crystal & case & functional & remark & specific resistance, ↑ spin channel only [fΩ m²] & spin-down specific resistance [fΩ m²] \\
\hline
CsCl-type RuAl Σ3 (111)[1-10] symmetric tilt boundary with Mn replacing Al & 6.49 solutes per nm² of boundary & LDA + Landauer transport & the same calculation in r2SCAN missed its lab check on pure metals' clean boundaries; the solute hardly binds there; the solute's site lies off the boundary plane; what a magnetic solute adds depends strongly on the functional; may not be converged & 4.18 & 3.17 \\
Mn-decorated (11-21)[1-100] symmetric tilt grain boundary in hcp Ru & Ru-site substitution, solute areal density 4.77 nm⁻² & LDA + Landauer transport & the same calculation in r2SCAN missed its lab check on pure metals' clean boundaries; the functionals differ widely on the added resistance; what a magnetic solute adds depends strongly on the functional; may not be converged & 0.849 & 0.990 \\
face-centred cubic Cu(111) / O / face-centred cubic Cu(111) stack with O at 45.2 × 10¹⁴ cm⁻² & from bottom to top, no twist between close-packed directions, aligned leads & PBEsol + Landauer transport & the same calculation in r2SCAN missed its lab check on sharp joins of pure metals; an idealized interface; its magnetic state is unsure; a lower structure may exist & 24.4 & 23.1 \\
fcc Ir Σ5 (210)[001] symmetric tilt grain boundary with Mn segregant & Ir-site substitution, solute areal density 6.05 nm⁻² & LDA + Landauer transport & the same calculation in r2SCAN missed its lab check on pure metals' clean boundaries; what a magnetic solute adds depends strongly on the functional; may not be converged & 1.33 & 1.56 \\